First-principles data

Task: estimate the a mean-field microkinetic model on r2SCAN+rVV10//rev-vdW-DF2 (worse than guessing on published processes) result for thermal ALD of Ru on Ru(0001) from RuH2(PF3)4, then O3, then H2 (doses: 10 Pa for 2 s then 100 Pa for 10 s then 100 Pa for 10 s, with 5 s purges) (remark: this model missed its lab check; no growth of Ru; that may be false, as this functional puts deposition too far uphill).
Answer: net areal density of Ru atoms added per cycle at 200 °C 0.14 atoms/nm²